1. bond scission of adsorbed CH3CHCH that gives CH2CHCH* and H* on iridium (100): rev-vdW-DF2 (remark: this method missed its lab check) barrier height from the adsorbed reactant to the transition state 0.39 eV
2. reaction Ru(EtCp)(dmpd)* → Ru(CH3C(CH)CHC(CH2)CH3)(EtCp)* + H* on Ru(10-15) precovered with 5.9 CO per nm², 1.69 nm² cell, dmpd: 2,4-dimethylpentadienyl: r2SCAN+rVV10//rev-vdW-DF2 (remark: the same calculation in rev-vdW-DF2 missed its lab check on clean surfaces' barriers; the barrier may be too high, as the path starts above the reactants' lowest state) barrier height from the adsorbed reactant to the transition state 0.45 eV, ΔETS relative to the clean surface (gas-phase reference for both) 0.46 eV
3. reaction RhCp(CO)2* → RhCp(CO)* + CO* on Rh(100): r2SCAN+rVV10//rev-vdW-DF2 (remark: the same calculation in rev-vdW-DF2 missed its lab check; an adsorbate's ring lies on the surface, and has nearly left its metal) barrier height from the adsorbed reactant to the transition state 0.13 eV